At the GGA-PBEsol level, Co2W (Immm) shows a formation enthalpy of 0.02 eV/atom.

According to r²SCAN, Hg3BeMg2Te6 (P3m1) (constrained to the Mg2BeCd3Te6 lattice) has a mean distance to the closest neighbouring atom of 2.727 angstrom and an avg. NN distance at the Hg site (4 neighbors) of 2.814 angstrom.